Task: estimate the DD-PBE0 on HSE06 geometries result for a substitutional S impurity at the O site in monoclinic HfO<sub>2</sub> (charge +1, spin 1/2, on the O site with 3 Hf at a mean 2.08 Å, about C1 symmetry, nucleus: S with 2 O at 2.35 to 2.58 Å and 4 Hf at 2.43 to 2.89 Å, part of the defect and with the most spin) (remark: this charge is never the stable one).
Answer: quadrupole coupling constant (QCC) eQV_zz/h for sulfur-33 -32.3 MHz and ∫(ρ↑ − ρ↓) dV over the atom's Voronoi cell 0.544 electrons

Task: estimate the r2SCAN on HSE06 geometries result for a substitutional S impurity at the O site in cubic In<sub>2</sub>O<sub>3</sub> (charge +1, spin 1/2, about C1 symmetry, nucleus: S with 4 In at 2.36 to 2.81 Å and 1 O at 2.38 Å, part of the defect and with the most spin) (remark: this charge is never the stable one).
Answer: quadrupole coupling constant (QCC) eQV_zz/h for sulfur-33 -23.7 MHz and ∫(ρ↑ − ρ↓) dV over the atom's Voronoi cell 0.413 electrons